DFT results

We ran a model fitted to full electron-phonon transport (PBEsol, on bands fitted to HSE06's) on ZnBeS2 (I-42d) (carriers: both) and found that its best power factor with electrons, as a mean over directions, by a model fitted to full matrix elements is 6.4 μW/(cm K²). When Hf₂TiGeO₈ (I-4) is calculated with r2SCAN, for one domain at 0 K, the size of the longitudinal piezoelectric coefficient d along c is 0.0 pC/N. When Zn₃CoS₄ (I-42m) is calculated with DFT (r2SCAN), the density is 4.12 g/cm³, the energy above competing phases is 16 meV/atom and the cohesive energy is 3.47 eV/atom. When LuSb₃O₆ (R-3) is calculated with r2SCANh, the computed least direct gap is 3.77 eV, the computed band gap with spin-orbit coupling is 3.60 eV, the density is 6.61 g/cm³ and the energy above competing phases is 123 meV/atom. When CdSiAs2 (Pna21) is calculated with HSEsol, the volume is 23.4 Å³ per atom. We ran r2SCANh on InTaO₃ (R3m) and found that its computed least direct gap is 1.44 eV, its computed band gap with spin-orbit coupling is 1.17 eV, its density is 8.59 g/cm³ and its energy above competing phases is 218 meV/atom. When ordered Cu₂SiSe₀.₅S₂.₅ (Cm) is calculated with DFT (r2SCAN), the volume is 18.0 Å³ per atom. When NaLa₂Ga₃GeAs₄O₂ (P2₁/m) (temperature: 300) is calculated with DFT (r2SCAN), the lattice thermal conductivity along c at 300 K by the Boltzmann equation in r2SCAN is 1.33 W/(m K).